Compound  Space group  System  Functional  Remark  Result
Ru3Pt2Ni  P3m1  (11-20) surface, 5.4 Å film  HISS  -  vacuum work function 4.79 eV
triclinic Zn10Ag2La  P-1, triclinic  Va_{Zn}^× (next to 2 Ag, 1 La and 11 Zn), vs. pure elements, 26 atoms/cell  r²SCAN  -  formation energy 0.98 eV
rhombohedral Y3C (11-20) surface  R-3m, rhombohedral  slab thickness = 3.5 Å  PBEsol  -  N(E) within ~0.2 eV of EF 1.165 states/eV per atom
palladium monotelluride (PdTe)  -  thin (11-20)-oriented layer, t ≈ 10 Å, outermost Pd atoms replaced with Pt  LDA  -  vacuum work function 4.96 eV
V3Cr5  Im-3m  neutral Cr vacancy (next to 2 Cr and 6 V), 32-atom cell  r²SCAN  -  average nearest-neighbor outward relaxation at the defect site -0.057 Å; largest host-atom relaxation distance 0.071 Å
monoclinic Pt5Rh7  C2/m, monoclinic  Au_{Pt} (next to 3 Pt and 9 Rh), Au doping level: 6.67%  HSE06  -  N(E) within ~0.4 eV of EF 1.068 states/eV per atom
monoclinic Ag5NiIr  Cm, monoclinic  -  LDA  doubtful: it includes the strain energy of another functional's geometry  ΔHf 0.29 eV/atom
monoclinic Sn2SrCs2Se4  C2/m, monoclinic  -  PBEsol  -  ΔHf -1.09 eV/atom
rhombohedral MoWSSe3  R3m, rhombohedral  F_{S}, substituted fraction x = 1/4  PBEsol  doubtful  total spin magnetic moment of the cell 0.187 Bohr magnetons; maximum site-projected spin moment 0.065 Bohr magnetons
VIr8  -  (110) film, about 11 Å thick ({100} on the underlying cubic axes), with Co for the outermost Ir  PBEsol  -  N(E) within ~0.2 eV of EF 1.278 states/eV per atom; degree of spin polarisation around EF -32.14 %; maximum site-projected spin moment 1.407 Bohr magnetons
cubic Ni5Mo  F-43m, cubic  Fe_{Mo}, substituted fraction x = 1/4  HSE06  -  N(E) within ~0.4 eV of EF 0.386 states/eV per atom; degree of spin polarisation around EF 2.94 %; total spin magnetic moment of the cell 12.96 Bohr magnetons; maximum site-projected spin moment 3.715 Bohr magnetons
tetragonal AlScGe  I4/mmm, tetragonal  -  PBEsol  -  N(E) within ~0.2 eV of EF 0.405 states/eV per atom
trigonal VCrTlI6  P312, trigonal  -  TASK  -  conduction-band effective mass 1.50 m0
monoclinic Zr4BTe4 (010) surface  C2/m, monoclinic  slab thickness = 5.6 Å  HSEsol  -  N(E) within ~0.2 eV of EF 0.273 states/eV per atom
fcc ruthenium monohydride  -  Fe_{Ru}, substituted fraction x = 1/16  HSE06  -  energy of substitution -0.32 eV
In2Ga4AlAs7  R3m  neutral Al-on-Ga antisite (site 1 of 4), 56-atom cell  evGW0@r²SCAN  -  calculated widest gap in the density of states around EF 0.978 eV; calculated E_LUMO − E_HOMO 0.978 eV